Simulation summary

compound, case, method, remark, result
reduced-density amorphous InGaZnO4 (ρ = 4.75 g cm⁻³), "O atom (bonded to 2 In and 1 Zn at 1.94 to 2.10 Å), quenched, defect-free, sample ID 7", r²SCAN with semicore states, such values missed their lab check; a learned potential made the glass, C_Q(¹⁷O) 4.23 MHz
amorphous In-Ga-Zn-O (In:Ga:Zn = 5:1:3), "O atom (bonded to 2 In, 1 Ga and 1 Zn at 1.86 to 2.41 Å), quenched, defect-free, sample ID 4", DFT (r2SCAN), such values missed their lab check; a learned potential made the glass, C_Q(¹⁷O) -3.70 MHz; asymmetry parameter of the nuclear quadrupole interaction 0.39